bare p(2×2) buckled-dimer (100) surface of germanium modified by adding 1.6 fluorine atoms per square nanometer, recoil ejection of GeF from the surface, T = 0 K, supercell area 1.28 nm², one trajectory following a 5.713 eV outward normal recoil of the whole GeF species, with its Ge atom 1.68 Å deeper than the topmost atom and 3 Ge–Ge bonds to the surface by r2SCAN molecular dynamics → upward displacement of the GeF after 15.78 fs 0.53 Å, upward displacement of the GeF after 33.19 fs 1.05 Å, upward displacement of the GeF after 52.72 fs 1.52 Å, upward displacement of the GeF after 75.6 fs 2.01 Å, upward displacement of the GeF after 105.02 fs 2.55 Å, upward displacement of the GeF after 134.44 fs 3.00 Å